Computed values

Calculations on an In atom (bonded to 5 O at 2.07 to 2.28 Å) in low-density amorphous structure of InGaZnO4 at 5.53 grams per cubic centimetre (defect-free, melt-quenched sample 8) with LAK on r2SCAN geometries (remark: such values missed their lab check, which had only other elements; a learned potential made the glass) yield a quadrupole coupling C_Q of ¹¹⁵In of -251 MHz.